Simulation summary

crystal  symmetry  functional  cell volume per atom [Å³ per atom]
Zr3TiO8  C222  DFT-PBE  13.8